Calculated properties

* Pb3Sn2ZnS6 (space group C2/m): HSE06 hybrid DFT calculated electronic band gap 0.74 eV
* ZrNbPd<sub>12</sub>Sb<sub>2</sub> (zirconium niobium palladium antimonide) (space group #139), -0.8% axial strain in the [100] direction: HSE06 hybrid DFT calculated electronic band gap 0.00 eV